First-principles data

We ran r²SCAN on Mo3N4 (No. 176) and found that its elastic shear modulus is 115 GPa and its modulus of elasticity in tension is 294 GPa.
When BaGeSi (No. 156) is calculated with r²SCAN, the elastic shear modulus is 21 GPa and the modulus of elasticity in tension is 51 GPa.